DFT results

formula; case; functional; remark; result
Σ5 (001) twist grain boundary in fcc Cu; -; RPBE; not checked against measurements; work of separation 1.84 J/m²
Σ11(77-1)/(-5-57)[1-10] asymmetric tilt GB in fcc Al; -; DFT-r2SCAN; not checked against measurements; work of separation 1.56 J/m²
Σ29 (520)[001] symmetric tilt grain boundary in CsCl-type IrAl; -; RPBE; not checked against measurements; work of separation 2.95 J/m²
Σ3(441)/(225)[1-10] asymmetric tilt boundary of body-centered cubic tungsten; -; DFT-r2SCAN; not checked against measurements; work of separation 5.33 J/m²
Σ67 (776)[1-10] symmetric tilt grain boundary in bcc Mo; -; DFT-PBEsol; not checked against measurements; work of separation 4.68 J/m²
fcc-Rh(001)/N/fcc-Rh(001) with an interfacial N areal density of 6.9 nm⁻²; listed from the bottom up, close-packed rows parallel; DFT-PBEsol; "the same calculation in r2SCAN missed its lab check; an idealized interface"; work of separation (at the weakest cut) 3.34 J/m²
Σ3(552)/(112)[1-10] asymmetric tilt boundary of body-centered cubic tantalum; -; DFT-PBEsol; "not checked against measurements; may depend on the cell's size"; work of separation 4.60 J/m²
Σ37 (610)[001] symmetric tilt grain boundary in fcc Ir; -; DFT-PBEsol; not checked against measurements; work of separation 4.87 J/m²
the Σ27 (115)[1-10] symmetric tilt grain boundary in CsCl-type RuAl; -; DFT-r2SCAN; not checked against measurements; work of separation 3.65 J/m²
symmetric [1-100] tilt GB on the (11-22) plane in hcp Ru; -; DFT-r2SCAN; not checked against measurements; work of separation 6.07 J/m²
the Σ75 (7-51)[11-2] symmetric tilt grain boundary in rock-salt MgO; -; DFT-PBEsol; not checked against measurements; work of separation 1.81 J/m²
Σ31 (651)[-111] symmetric tilt grain boundary in rock-salt TiN; -; DFT-r2SCAN; not checked against measurements; work of separation 2.59 J/m²